Computed values

Q: What does PBE give for a sheet of Bi4O3Te3?
A: The ionization energy is 5.15 eV.

Q: What does LDA give for a sheet of lead monoxide (PbO) (+6% uniaxial strain in its plane, at right angles to a shortest lattice vector, other dimensions held)?
A: The ionization energy is 4.92 eV.

Task: estimate the PBEsol result for a sheet of Ge2SbAlS5 (remark: doubtful).
Answer: ionization energy 4.82 eV

Q: What does PBE give for a sheet of Cd2SSe?
A: The ionization energy is 4.90 eV.

Task: estimate the r²SCAN result for a sheet of VSSe (on the lattice of MoSSe).
Answer: ionization energy 6.05 eV

Q: What does PBEsol give for a sheet of Ge2PBr?
A: The ionization energy is 5.38 eV.

Task: estimate the HSE06@PBE result for a sheet of Mo3SSe3Te2 (-0.5% biaxial strain in its plane) (remark: doubtful).
Answer: ionization energy 5.31 eV

Q: What does r²SCAN give for a sheet of AsSbSe2Te (remark: doubtful)?
A: The ionization energy is 5.68 eV.

Q: What does rev-vdW-DF2 give for a sheet of GST-124 (GeSb2Te4) (remark: doubtful)?
A: The ionization energy is 4.77 eV.

Task: estimate the PBEsol result for a sheet of ordered MoSe0.5Te1.5 (+1% uniaxial strain in its plane, at right angles to a shortest lattice vector, other dimensions held) (remark: doubtful).
Answer: ionization energy 4.90 eV

Q: What does PBEsol give for a sheet of ordered PtS0.5Se1.5 (remark: doubtful)?
A: The ionization energy is 5.65 eV.

Task: estimate the HSE06@PBE result for a sheet of SnSb2Te4.
Answer: ionization energy 4.78 eV

Q: What does r²SCAN give for a sheet of ordered MoS0.5Se1.5 (remark: doubtful)?
A: The ionization energy is 5.47 eV.

Task: estimate the r2SCAN+D3(BJ) result for a sheet of SiP (on the lattice of GeP).
Answer: ionization energy 5.97 eV

Task: estimate the rev-vdW-DF2 result for a sheet of ordered W0.5Mo0.5Te2.
Answer: ionization energy 4.90 eV

Task: estimate the HSEsol result for a sheet of gallium(II) selenide (GaSe).
Answer: ionization energy 6.44 eV